First-principles data

* Hf4ZnAlN2 in P-6m2: DFT (PBEsol) volume 15.3 Å³/atom